Calculations on vacancy-compensated Ba-doped Pca2₁ Hf<sub>0.5</sub>Zr<sub>0.5</sub>O<sub>2</sub>, Ba on 3.12% of cation sites and vacancies on 1.56% of O sites ((111) film, in-plane biaxial strain +1%, a single quasi-random Zr<sub>16</sub>Hf<sub>15</sub>BaO<sub>63</sub> configuration) with r2SCAN+rVV10 yield a mean Born dynamical charge of Ba of 2.84 e, a mean Born dynamical charge of Hf of 5.24 e, a mean Born dynamical charge of Zr of 5.30 e and a mean Born dynamical charge of O of -2.64 e.